Calculated properties

We ran r²SCAN+rVV10 with HSE06 band edges on TiTe₂(0001) [P-3m1] deposited on ZnS(111)A [F-43m] (remark: this method failed a lab check: a barrier's change between two metals on one substrate) and found that its ΦBn is 2.85 eV and its ΦBp is 0.56 eV.